compound & space group & system & functional & remark & result \\
\hline
HfI3 & P63/mcm & - & RPBE//rev-vdW-DF2 & not checked against measurements; has imaginary modes & Gibbs energy of formation, harmonic approximation, 200 °C, I2 pressure 1 bar, from solid Hf -0.563 eV/atom; Gibbs energy of formation, harmonic approximation, 300 °C, I2 pressure 1 bar, from solid Hf -0.505 eV/atom; Gibbs energy of formation, harmonic approximation, 400 °C, I2 pressure 1 bar, from solid Hf -0.448 eV/atom \\
short-circuited CoSi$_{2}$(111)/Al$_{0.67}$Sc$_{0.33}$N(0001)/CoSi$_{2}$(111) capacitor with a wurtzite film and Si-terminated electrodes & - & 8 cation planes thick, ordered alloy with zigzag chains of the rarer cation, fluorite-type CoSi2 strained to fit the film, abrupt single-domain model, polarized from bottom to top, with one N moved from the film's outermost layer into the electrode at the bottom interface, one per 83 Å², neutral cell, planes counted from the interface that the polarization points away from & r2SCAN+rVV10 & not checked against measurements; an electrode reconstructed & mean net Bader charge on the cations of cation layer 7 2.23 e; mean net Bader charge on the cations of cation layer 8 2.15 e \\
gas-phase dissociative electron attachment e⁻ + PhNHMe → Ph⁻ + NHMe & - & parent molecule: N-methylaniline & r2SCAN-D4//ωB97X-D3(BJ) & not checked against measurements & thermochemical threshold at 0 K 3.12 eV \\
Cu at the Mo/SiO$_{2}$ coincidence phase boundary, (110) plane of Mo against the O-terminated (0001) plane of α-quartz SiO$_{2}$ & - & areal solute density 1/1.19 nm⁻², commensurate 17:6 surface cells, θ = 4.7°, ε(SiO$_{2}$) = -0.9%, -4.3% & RPBE & the same calculation in r2SCAN missed its lab check; an idealized interface, with no sites tried inside the SiO2; the partner has distorted; the conductor would break within itself first; the fracture surfaces are metastable; the bare oxygen-rich face may have a lower form & Rice-Wang change in cleavage work per impurity atom (negative when embrittling), impurity left on the Mo side of the cleaved interface -1.11 eV \\